Computed values

A complex of a substitutional Au dopant and interstitial F in Si (charge +1, spin 1/2, about Cs symmetry, nucleus: Si with 3 Si at 2.34 Å and 1 Au at 2.46 Å, with the most spin) was studied in HSE, where its Voronoi spin population of the atom equals 0.296 electrons, its l = 0 projected spin population in the atom's PAW sphere equals 0.012 electrons and its p-orbital spin population in the atom's PAW sphere equals 0.118 electrons.